DFT results

According to DFT (PBEsol), triclinic Ga₂Al₂TeS₃Se₂ (P1) has an average volume per atom of 24.3 Å3/atom.
At the DFT-LDA level, monoclinic HfZr₂TiO₈ (Pm) (+2% equibiaxial strain in (001)) shows a calculated energy band gap of 3.07 eV.
At the PET-OMat-S (machine-learned potential) level, monoclinic Mg₄Zn₂S₄TeSe (Cm) shows a minimum optical phonon frequency ω_min at the Γ point (imaginary modes negative) of 59.75 cm-1.
At the DFT (PBEsol) level, orthorhombic LaInSe₂ (Pmn2₁) shows a minimum optical phonon frequency ω_min at the Γ point (imaginary modes negative) of 42.36 cm-1, a ⟨ε_∞⟩ of 13.33 and a long-wavelength index of refraction (isotropic average) of 3.650.
At the DFT (PBEsol) level, tetragonal LaYNb₄Ru₆ (I4/mmm) shows a formation energy per atom of -0.22 eV/atom.
According to DFT (PBEsol), rutile TaO₂ (P4₂/mnm) (remark: without LO-TO splitting) has a highest phonon wavenumber at q = 0 (without LO–TO splitting) of 675 cm-1.
According to DFT (PBEsol), tetragonal MnCo₂Pd (P4mm) (under 6 GPa pressure) (remark: without LO-TO splitting) has a highest phonon wavenumber at q = 0 (without LO–TO splitting) of 282 cm-1.
According to HSE06+D3(BJ), monoclinic BiSbTe₃ (Cm) has a calculated energy band gap of 0.48 eV.
According to HSE06 hybrid DFT, rhombohedral Mg₇Se₂Te₅ (R3m) (+5.4% [11-20]/[0001] shear strain) has a calculated energy band gap of 2.65 eV.
At the DFT (PBEsol) level, Sc3AgIn2 (P4/mmm) (remark: without LO-TO splitting) shows a highest phonon wavenumber at q = 0 (without LO–TO splitting) of 210 cm-1.
According to r²SCAN+SOC, NaZnSeH (R-3m) (-1.5% biaxial strain in the (11-20) plane) has a strain energy of 1.803 meV/atom and an average in-plane stress (tensile positive) of -1.073 GPa.
According to OFR2, ZrTi2N (Cmmm) has a calculated energy band gap of 0.00 eV.